{"compound": "LaYRu6B4", "space_group": "P6/mmm, hexagonal", "method": "vdW-DF-cx", "remark": "doubtful: it includes the strain energy of another functional's geometry", "ΔE_mix vs. P6/mmm YRu3B2 and P6/mmm LaRu3B2 [meV/atom]": 9.006}